Simulation summary

[r²SCAN] Sc2Ta3Ge4 (space group Pnma), (1 0 0) slab: surface energy per unit area = 1.99 J/m2
[LDA] zinc-blende GaSb (space group F-43m), (100) surface: surface energy per unit area = 0.81 J/m2
[r²SCAN] TaNb2Mo2 (space group Cmcm), (1 5 1) slab: surface energy per unit area = 2.67 J/m2
[r²SCAN+rVV10] Li2BaGeO4 (space group I-42m), (1 0 1) slab: surface energy per unit area = 0.97 J/m2